Calculated properties

Calculations on orthorhombic Cr4LuSi2 (Pnnm) with r²SCAN yield an energy of formation of -0.32 eV/atom. Calculations on orthorhombic C4Cr4PSiTa2 (Pmma) with r²SCAN yield a volume of 11.2 Å³/atom. Calculations on rhombohedral C5TaW4 (R3m) with r²SCAN yield a volume of 10.6 Å³/atom. With r²SCAN+rVV10, we obtain for ScSbS3 (Pnma) an energy of formation of -1.16 eV/atom. Calculations on orthorhombic PScW (Pnma) with r²SCAN yield an energy of formation of -0.89 eV/atom. With r²SCAN+rVV10, we obtain for trigonal CO2Zr2 (P-3m1) a volume of 11.9 Å³/atom. With r²SCAN+rVV10, we obtain for the tetragonal GaSe (100) surface (P42/ncm) an ionization energy of 5.37 eV. Experiment gives GaSe (phase not stated) an ionisation energy of 5.4 eV. Calculations on the orthorhombic PV2 (001) surface (Pnma) with r²SCAN yield a surface energy of 2.32 J/m2. With GGA-PBEsol, we obtain for rhombohedral Ga2MnO2Ru3Zr6 (R-3m) a shear modulus of 93 GPa and a Young's modulus of 240 GPa. Calculations on Nb4Cr3Cu3 (P4/nmm) with r²SCAN yield a net moment of 0.00 μB/atom. Calculations on the (101) surface of YTh2MnC3 (P4/mmm) with r²SCAN yield a work function of 2.95 eV. Calculations on Ni2VGe (P63/mmc) with GGA-PBEsol yield a bulk modulus of 206 GPa.